DFT results

HSE06 on r2SCAN geometries run on amorphous In-Ga-Zn oxide (In:Ga:Zn = 3:2:1), Ga atom (bonded to 5 O; 3.99 Å from the defect) at interstitial H (charge -1; as a hydroxyl; nearest metals Ga at 2.5 Å, In at 2.7 Å, In at 2.9 Å, In at 2.9 Å and In at 3.0 Å) (remark: such values missed their lab check; a learned potential made the glass; it may ionize in a larger cell; metals trap two of the electrons, and in HSE06 such forms are almost never as stable as charge +1; includes a lasting rearrangement of the glass) finished: quadrupole coupling C_Q of ⁷¹Ga = 18.1 MHz
DD-PBE0 on HSE06 geometries run on wurtzite zinc monoxide, Na–Na defect pair (Na_Zn–Na_Zn), charge -1, spin 1/2, about Cs symmetry, nucleus: Zn with 4 O at 1.96 to 1.98 Å, 4.81 Å from the atom with the most spin, mean of 2 alike finished: quadrupole coupling eQVzz/h of ⁶⁷Zn = -3.47 MHz, net spin on the atom (in its Voronoi cell) = 0.001 electrons
r2SCAN+rVV10 run on Ni_1 on Ag(110) (remark: this method missed its lab check on barriers; the adatom is metastable, as it's lower once it enters or rearranges the surface) finished: hopping diffusion barrier in the easiest direction = 0.289 eV, hopping diffusion barrier in the second easiest direction = 1.283 eV, barrier for exchange with a surface atom = 0.271 eV
DD-RSH-CAM run on ordered ZnSe0.25S0.75 (P-43m, no. 215), Te-on-Se substitution (Te_Se), ordered phase of the alloy (remark: a charge may not be stable) finished: transition level above valence band (+2/0) = 0.15 eV, transition level below conduction band (+2/0) = 3.55 eV
DFT-PBEsol run on B transport along the coincidence interface of Rh(111) with β-Si3N4(0001), surface cell ratio 25:3, misorientation 30°, ε1 = 2% and ε2 = 2% in Si3N4 (remark: the same calculation in r2SCAN missed its lab check; an idealized interface) finished: energy of the substitutional B above the most stable state of B there = 0.43 eV, energy of the interstitial B above the most stable state of B there = 0.00 eV
DFT-PBEsol run on amorphous InGaZnO4 with 6.9 OH per nm², band of the symmetric Si-Cl stretch of Cl bonded to Si (mixed with the skeletal bend at Si bonded to two Cl, O and Si; the 3rd highest in wavenumber of 3 such; one mode per cell) at the reacting site before the step O-Si(SiCl3)Cl2* + H2O → O-Si(SiCl3)Cl(OH)* + HCl (earlier: Si2Cl6 binds at O-H and loses Cl as HCl; SiCl3 = trichlorosilyl), 1.2 nm² cell (remark: such values missed their lab check in r2SCAN+rVV10; one small patch, and a learned potential made the glass) finished: harmonic wavenumber = 343 cm-1
r2SCAN+rVV10 run on borosilicate glass with four B to 15 Si (modelled as Si30B8O72), one triplet O2 molecule (remark: not checked against measurements; the glass is a bond-switching model; the search can miss sites where the gas takes an electron or reacts) finished: barrier to permeation (highest point of the easiest path through the glass, relative to the free gas, median over 5 cells) = 0.48 eV, barrier to permeation with zero-point energy (highest point of the easiest path through the glass, relative to the free gas, median over 5 cells) = 0.52 eV, barrier to diffusion (highest point of the easiest path through the glass, relative to the lowest site, median over 5 cells) = 0.77 eV, barrier to diffusion with zero-point energy (highest point of the easiest path through the glass, relative to the lowest site, median over 5 cells) = 0.80 eV
r2SCAN on r2SCAN+rVV10 geometries run on bare Ir(111), C atom (bonded to 3 H and N) of intact adsorbed HNEtMe, coverage 0.98 per nm² finished: Bader charge of C (ground state) = 0.29 e, Bader charge of C (with the core hole, counting its charge) = -0.81 e, adsorbate's gain of Bader electrons with the core hole (which overstates the charge transfer) = 0.39
PBEsol (partly with r2SCAN force constants) + T-matrix and Boltzmann transport run on hexagonal gallium mononitride, Pt-on-Ga substitution (Pt_Ga), defect conc. 1E20/cm3, q = -1, 2 unpaired e⁻, excl. free-carrier scattering (remark: the same calculation in r2SCAN missed its lab check on dopants that give free carriers; the defect's scattering is probably a little low; leaves out scattering by the defect's spin or reorientation) finished: lattice thermal conductivity at 300 K (perpendicular to c) = 59.1 W/(m K), lattice thermal conductivity at 300 K (along c) = 60.2 W/(m K)
PBEsol on HSE06 geometries run on rutile tin(IV) oxide (P42/mnm, no. 136), Pd-on-Sn substitution (Pd_Sn), charge +1, spin 1/2, about C2v symmetry, nucleus: O with 1 Pd at 1.95 Å and 2 Sn at 2.10 Å, 3.9 Å from the atom with the most spin (remark: the sign means little, as η is near 1) finished: quadrupole coupling eQVzz/h of ¹⁷O = 5.63 MHz
r2SCAN with a full core hole run on amorphous mixed oxide of indium, gallium and zinc in the atomic proportions 2:1:2, O atom (of a hydroxyl; neighbours Ga at 2.00 Å (which has 5 O), In at 2.13 Å (5 O), In at 2.47 Å (5 O); H at 1.000 Å; 1.0 Å from the defect) at interstitial H (charge +1; as a hydroxyl; nearest metals Zn at 2.5 Å, Ga at 2.5 Å, Zn at 2.5 Å, In at 2.7 Å and In at 2.7 Å), convolved with a 1 eV broadening function, energies calibrated on the observed peak of ZnO (remark: such values missed their lab check; a learned potential made the glass; includes a lasting rearrangement of the glass) finished: onset of the O K-edge absorption (where the cross-section reaches 0.25 Mb) = 533.26 eV, centroid of the O K-edge absorption (over 528 to 548 eV) = 539.82 eV, peak energy of the O K-edge absorption (1st of 2 peaks) = 535.4 eV, peak energy of the O K-edge absorption (2nd of 2 peaks) = 539.5 eV
PBEsol at r2SCAN's lattice run on hafnium(IV) silicate (HfSiO4) (I41/amd, no. 141), B–Si defect pair (B_Si–Si_Hf), charge -1, Cs symmetry, local vibrational mode: the highest of 3, mostly of atoms other than the defect's B, in a phonon gap (remark: its lab check passed, but had no case like this) finished: harmonic wavenumber (96-site cell, one k-point) = 819 cm-1